Calculated properties

[r2SCAN+rVV10] Mn_5 adsorbed on TMS-functionalized α-cristobalite SiO₂(101) (2.4 O-TMS and 2.4 OH groups per nm²) (remark: this method missed its lab check; reactions weren't searched for, so a lower one may exist): energy of the surface-bond-breaking configuration relative to the lowest-energy intact configuration = -1.85 eV
[r2SCAN meta-GGA] ZrSiO4 (I41/amd), vacancy of Zr next to interstitial H, charge -1, C1 symmetry, atom: the defect's H, with 1 O as neighbours: largest principal self-force constant with all other atoms frozen = 43.4 eV/Å², on-site force constant along the intermediate principal axis (all other atoms fixed) = 2.75 eV/Å², on-site IFC (softest axis, other atoms fixed) = 1.20 eV/Å², ΔZPE (H − D, harmonic approximation) = 85 meV